First-principles data

formula, case, method, remark, result
In2O3 in the amorphous phase, "O atom (bonded to 3 In at 2.05 to 2.14 Å), non-defective cell, melt-quench realization 6", r2SCAN, such values missed their lab check; a learned potential made the glass, NQCC C_Q for ¹⁷O 4.12 MHz; EFG asymmetry parameter η 0.88
gaseous MoI4, name: molybdenum tetraiodide, G0W0@ωB97X-D3(BJ)//ωB97X-D3(BJ), not checked against measurements, "binding energy of occupied level 7 counted down from the HOMO, degenerate levels counted once 11.7 eV; binding energy of occupied level 8 counted down from the HOMO, degenerate levels counted once 11.8 eV; binding energy of occupied level 9 counted down from the HOMO, degenerate levels counted once 12.0 eV; binding energy of occupied level 10 counted down from the HOMO, degenerate levels counted once 21.1 eV; binding energy of occupied level 11 counted down from the HOMO, degenerate levels counted once 21.4 eV"
zircon-type HfSiO4, "titanium substitutional on hafnium (TiHf), μ_tot(q = -1) = 1 μB, μ_tot(q = -2) = 2 μB", r2SCAN, such energies were too low in their lab check, vertical photoionization energy for electron emission from charge state -2 1.44 eV; vertical emission energy for radiative capture of a hole by the defect in charge state -2 4.55 eV
polar orthorhombic (Pca21) HfO2 with Al on 6.25% of the cation sites and Nb on 6.25% of the cation sites, "(001) epitaxial film, 0% biaxial strain, alloy modeled by one Hf28Al2Nb2O64 SQS, polarization reversal of 32 formula units along the lowest path found without constraints", LDA, not checked against measurements, energy barrier for polarization reversal 45.0 meV per formula unit